GGA-PBEsol run on H4NBr (P-43m), (110) surface, 14.0 Å film finished: electron affinity = 1.79 eV